We ran PET-MAD (a learned potential) on Sn hopping along Ge(for Si⁴⁺)-O-Sn(for Si⁴⁺) in amorphous SiO2, model A (across 18: Si-O-Si 132°) and found that its E_f (relative to the atom in c-Si) is 0.398 eV and its reaction energy of the hop is -0.828 eV.